DFT results

Within hybrid DFT (HSE06), In2AlGaTe6 [P1] (remark: doubtful: it includes the strain energy of another functional's geometry) is found to have a formation energy of -0.45 eV/atom.
orthorhombic Hf2PtAu [Cmmm] was studied in MACE-MPA-0 (machine-learned potential), where its formation energy equals -0.70 eV/atom.
Within DFT-PBEsol, rhombohedral AlB4As5 [R3m] is found to have a formation energy of 0.03 eV/atom.
Within PET-OMat-S (machine-learned potential), Hg4Cd3Se2Te5 [R3m] is found to have a formation energy of -0.30 eV/atom.
Within hybrid DFT (HSE06), ScZrRuRh [F-43m] (remark: doubtful: it includes the strain energy of another functional's geometry) is found to have a formation energy of -1.03 eV/atom.
tetragonal HfTaO4 [I41md] was studied in DFT (r2SCAN), where its formation energy equals -3.21 eV/atom.
monoclinic GaAlSe3 [Cc] was studied in DFT-PBEsol, where its formation energy equals -0.68 eV/atom.
Within DFT (r2SCAN), orthorhombic ordered Zr0.5Ti0.5S2 [Imma] is found to have a formation energy of -1.64 eV/atom.
Within DFT (r2SCAN), tetragonal LiAg2NbSe4 [P-42m] is found to have a formation energy of -0.73 eV/atom.
Within hybrid DFT (HSE06), monoclinic Nb5Hf [C2/m] is found to have a formation energy of 0.06 eV/atom.
cubic IrPdCuAl [F-43m] was studied in MACE-MPA-0 (machine-learned potential), where its formation energy equals -0.50 eV/atom.
PdNi2Al3 [P4/mmm] was studied in SevenNet-l3i5 (machine-learned potential), where its formation energy equals -0.74 eV/atom.
Within DFT (r2SCAN), rhombohedral Sc4In2YN7 [R3m] is found to have a formation energy of -1.48 eV/atom.
Within DFT (r2SCAN), trigonal SrScZn2Ga2 [P-3m1] is found to have a formation energy of -0.55 eV/atom.
tetragonal CdPbN2 [I-42d] was studied in DFT-PBEsol, where its formation energy equals 0.60 eV/atom.
Within PET-OMat-S (machine-learned potential), InPdAu6 [I4/mmm] is found to have a formation energy of -0.15 eV/atom.
rhombohedral CsClBr6 [R-3m] was studied in DFT-PBEsol, where its formation energy equals -0.63 eV/atom.
Within r2SCAN+SOC, cubic Mo7Ge [Pm-3] is found to have a formation energy of 0.02 eV/atom.
Within BEEF-vdW, monoclinic MgZnSeS [Cc] is found to have a formation energy of -1.09 eV/atom.
Within DFT-PBEsol, monoclinic Sr2ThAg2S5 [C2/m] is found to have a formation energy of -1.51 eV/atom.
Within PET-MAD-S 1.6 (machine-learned potential), tetragonal Ag2CaSnS4 [I-42m] is found to have a formation energy of -0.83 eV/atom.
orthorhombic ordered SnS1.5Te0.5 [Pmn21] was studied in r2SCAN+rVV10 (remark: doubtful: it includes the strain energy of another functional's geometry), where its formation energy equals -0.43 eV/atom.
monoclinic BaSr3CaO5 [Cm] was studied in DFT (r2SCAN), where its formation energy equals -2.94 eV/atom.
rhombohedral YRhH6 [R-3m] was studied in DFT (r2SCAN), where its formation energy equals -0.46 eV/atom.